{"compound": "amorphous InGaZnO4 quenched at 3 K/ps", "system": "Ga atom (with a share of the trapped electrons; neighbours O at 1.88, 1.94 and 1.97 Å; nearest metal Zn at 2.44 Å; 1.76 Å from the defect) at an O vacancy (charge 0; the missing O was bonded to 1 In, 1 Ga and 2 Zn; nearest metals Zn at 1.7 Å, Ga at 1.8 Å, Zn at 2.3 Å, In at 2.4 Å and Zn at 2.9 Å)", "method": "r2SCAN", "remark": "a learned potential made the glass", "increase in s-electron count within the atomic sphere relative to the same atom without the defect": 0.12}